Simulation summary

We ran PBE on a two-dimensional (2D) nanosheet of MoTiWS6 (+1% uniaxial strain in its plane, at right angles to a shortest lattice vector) and found that its VBM depth below vacuum is 6.1 eV.
When a two-dimensional (2D) nanosheet of CdSeMoO6 is calculated with rSCAN, the VBM depth below vacuum is 8.9 eV.
When a sheet of GeSe (-0.5% biaxial strain in its plane) is calculated with r2SCAN (remark: doubtful), the VBM depth below vacuum is 6.0 eV.
We ran LDA on a sheet of MoSeTe (+2.4% uniaxial strain in its plane, at right angles to a shortest lattice vector) and found that its VBM depth below vacuum is 5.3 eV.
We ran LDA on a two-dimensional (2D) nanosheet of Sb8Se6Te5S (+2% biaxial strain in its plane) (remark: doubtful) and found that its VBM depth below vacuum is 4.8 eV.
We ran rSCAN on a sheet of Sn2Se3Te (remark: doubtful) and found that its VBM depth below vacuum is 5.8 eV.
We ran PBEsol on a sheet of InCl3 and found that its VBM depth below vacuum is 8.1 eV.
When a sheet of InI (+0.8% biaxial strain in its plane) is calculated with PBEsol, the VBM depth below vacuum is 4.8 eV.
When a two-dimensional (2D) nanosheet of GeBi2Te4 (-1% biaxial strain in its plane) is calculated with HSEsol (remark: doubtful), the VBM depth below vacuum is 5.4 eV.
When a two-dimensional (2D) nanosheet of InBi2SbSe6 is calculated with PBEsol+D3(BJ) (remark: doubtful), the VBM depth below vacuum is 5.8 eV.
When a two-dimensional (2D) nanosheet of SnO2 (-1% uniaxial strain in its plane, at right angles to a shortest lattice vector) is calculated with PBEsol, the VBM depth below vacuum is 8.4 eV.
When a two-dimensional (2D) nanosheet of PbSnSeTe is calculated with HSE06@PBE (remark: doubtful), the VBM depth below vacuum is 4.3 eV.
We ran PW91 on a two-dimensional (2D) nanosheet of GaTe (+3% uniaxial strain in its plane, at right angles to a shortest lattice vector) and found that its VBM depth below vacuum is 5.3 eV.
We ran revPBE+SOC on a two-dimensional (2D) nanosheet of WSTe (remark: doubtful) and found that its VBM depth below vacuum is 5.6 eV.
We ran WC on a sheet of WS2 and found that its VBM depth below vacuum is 5.7 eV.
We ran revTPSS on a two-dimensional (2D) nanosheet of MoWSe4 and found that its VBM depth below vacuum is 5.3 eV.